Computed values

At the r²SCAN+rVV10 level, an O atom (in HO4Ru; bonded to Ru, and to 2 Si of the surface) of reacted RuO4 (split into HO3Ru (with H from the slab, on Si) and O (on Si)) on H-terminated Si(110) (one H per top-layer Si atom) (coverage = 0.80/nm2) (remark: other products may be lower) shows a length of the O–Ru bond of 2.46 Å, a minimum O–Si bond distance to the substrate of 1.65 Å, a max. O-Si bond length (adsorbate-substrate) of 1.68 Å and a height z (z = 0 at the top heavy atom of the adsorbate-free surface) of 0.3 Å. At the r²SCAN+rVV10 level, an O atom (bonded to Ru; one of 2 alike) of intact adsorbed RuO4 on hydroxylated (-111) surface of monoclinic HfO2 (2.3 terminal OH/nm², 2.3 bridging OH/nm², 2.3 H2O/nm²) (coverage = 0.76/nm2) (remark: a bond of the surface opens) shows a length of the O–Ru bond of 1.70 Å and a height z (z = 0 at the top heavy atom of the adsorbate-free surface) of 0.9 Å.